Calculated properties

| Crystal | Symmetry | System | Method | Trap level E_t − E_v (+1/−1) [eV] | Trap depth E_c − E_t (+1/−1) [eV] |
|---|---|---|---|---|---|
| Mg2ZnP2 | P3m1 | interstitial P | r²SCAN with HSE06 band edges | 0.72 | 0.94 |